First-principles data

crystal, space group, system, functional, remark, result, measured
AgAlS2, Pna21, "(100) surface, 6.6 Å film", LDA, -, electron affinity 3.86 eV, -
monoclinic V5SeS3, No. 8, -, PBEsol, -, density of states within about 0.4 eV of the Fermi level 0.641 states/eV per atom; energy of mixing from V5Se4 and V5S4 in the I4/m structure 3.185 meV/atom, -
K4RhO5, I4, "Pd substituting for Rh, 1 in 4", r2SCAN, -, largest spin moment on one atom 1.256 μB, -
monoclinic Ni3GeSi2, No. 11, "(100) surface, 11.4-Å-thick slab", OFR2, doubtful: it includes the strain energy of another functional's geometry, surface energy 1.62 J/m², -
Si, -, -, HSE06, -, calculated widest gap near the Fermi level 1.269 eV; calculated gap between filled and empty levels 1.269 eV, "band gap = 1.1 eV (diamond structure, 0 K)"
tetragonal Ir5CuAl4, No. 123, "(110) surface, 8.4-Å-thick slab", HSE06, -, density of states within about 0.2 eV of the Fermi level 0.393 states/eV per atom, -
SrLaNiO4, I4mm, "(100) surface, 9.5 Å film", optPBE-vdW, doubtful, spin polarisation near the Fermi level -29.24 %, -
trigonal Ga3Al2BAs6, No. 156, "neutral As-site vacancy (site 2 of 6), 48-atom host supercell, chemical potentials taken from the elemental phases", optB88-vdW, doubtful: it includes the strain energy of another functional's geometry, formation energy 3.36 eV, -
hexagonal MoSi2, -, "Mn substituting for Si, 1/18 substitution", PBEsol, "doubtful: the moment doesn't fit the electron count, so bands are partly filled on this k-mesh", net spin moment of the cell 3.599 μB; largest spin moment on one atom 3.066 μB, -
tetragonal Cd2HgSTe2, No. 119, "neutral Cd-on-Te antisite defect, supercell of 30 atoms", PBEsol, -, mean outward shift of the defect site's first shell of neighbours -0.073 Å; largest shift of a host atom 0.788 Å, -
orthorhombic Ga7PAs2Sb4, No. 44, "neutral Ga-site vacancy (site 6 of 7), 28-atom host supercell, chemical potentials taken from the elemental phases", r²SCAN+rVV10, doubtful, formation energy 3.49 eV, -
TaNbCo, Fmmm, "(110) surface, 4.3 Å film", r2SCAN, -, density of states within about 0.2 eV of the Fermi level 1.187 states/eV per atom, -
monoclinic La2Ag2Al3, No. 12, "Ni substituting for Al (5-fold site), 1/12 substitution", HSE06, -, density of states within about 0.4 eV of the Fermi level 0.509 states/eV per atom, -
PtCu5Zn6, Immm, "neutral Cu-on-Zn antisite (next to 7 Cu, 1 Pt and 4 Zn), 36-atom cell", PBEsol, -, density of states within about 0.4 eV of the Fermi level 0.278 states/eV per atom, -
orthorhombic FeCo3Ge, No. 63, -, PET-OMat-S (machine-learned potential), -, volume 11.6 Å³ per atom, -
monoclinic Y2Hf2N3, No. 12, "(001) surface, 10.9-Å-thick slab", HSE06, -, calculated band gap 0.00 eV, -
rhombohedral Sr2Al3Sn, No. 166, "Ca substituting for Sr, 1/8 substitution", SG4, -, density of states within about 0.4 eV of the Fermi level 0.425 states/eV per atom, -
Hf2Ru6C, Fm-3m, -, HSE06, doubtful: it includes the strain energy of another functional's geometry, formation energy -0.47 eV per atom, -
orthorhombic Al3PAsSb, No. 20, "Ga substituting for Al (next to 2 P and 2 Sb), 1/12 substitution", GAM, -, substitution energy -0.90 eV, -
Ti2RuNiSb2, I-42d, "(110) surface, 10.6 Å film", TASK, -, ionization energy 3.91 eV, -
tetragonal Hf4CN, No. 109, "(110) surface, 5.3-Å-thick slab", optB88-vdW, -, density of states within about 0.2 eV of the Fermi level 0.885 states/eV per atom, -
hexagonal LaY2In6, No. 191, "neutral Y-site vacancy, 27-atom host supercell, chemical potentials taken from the elemental phases", mBEEF, doubtful: it includes the strain energy of another functional's geometry, formation energy 2.38 eV, -
Y5SnS4, I4/m, -, WC, doubtful: it includes the strain energy of another functional's geometry, formation energy -1.85 eV per atom, -
cubic TiCu2Al, No. 225, "Ni substituting for Al, 1/8 substitution", SevenNet-0 (machine-learned potential), -, substitution energy 0.60 eV, -
BaAgAuF12, Pmm2, -, MN12-SX, -, calculated band gap 3.41 eV, -
TaPd, P4/nmm, "(110) surface, 4.6 Å film", r2SCAN, -, work function 4.29 eV, -
tetragonal MnFeCo2Ni4, No. 115, "Au substituting for Ni (next to 4 Co, 2 Fe, 2 Mn and 4 Ni), 1/16 substitution", PBEsol+DMFT, -, largest lasting moment of a d shell in the paramagnet 3.474 μB; largest instantaneous moment of a d shell 3.649 μB, -
trigonal CsRbHgF6, No. 156, "neutral Rb interstitial, 27-atom host supercell, chemical potentials taken from the elemental phases", LDA, doubtful: it includes the strain energy of another functional's geometry, formation energy -4.65 eV, -
orthorhombic In4GaAsSb4, No. 44, -, PET-MAD-S 1.6 (machine-learned potential), -, volume 32.4 Å³ per atom, -
monoclinic ZrTi3V2Si6, No. 6, "neutral Zr-on-vanadium antisite defect (next to 8 Si, 2 Ti and 2 V), supercell of 24 atoms", LDA, -, density of states within about 0.4 eV of the Fermi level 0.636 states/eV per atom, -
rhombohedral CaLaAsSe, No. 160, "neutral La-on-Ca antisite defect, 28-atom host supercell, chemical potentials taken from the elemental phases", HSE06, doubtful: it includes the strain energy of another functional's geometry, formation energy -0.48 eV, -
tetragonal BeCu2Br4, No. 121, -, SCAN+rVV10, -, electron effective mass 0.28 electron masses, -